We ran PBEsol ΔSCF on r2SCAN+rVV10 geometries on a surface Ru atom (bonded to H and 9 Ru, and to Si of the adsorbate; 0.1 Å above the adsorbate-free surface's top heavy atom; one of 2 alike) beside reacted SiH3 (split into SiH (on Ru) and 2 × H (on Ru)) on bare Ru(0001) (coverage 0.99 per nm²) (remark: its lab check passed, but had no case like this; other products may be lower) and found that its Ru 3d5/2 binding energy (referenced to the Fermi level, calibrated to one measured line) is 279.62 eV and its Ru 3d5/2 BE shift from the substrate signal is -0.37 eV.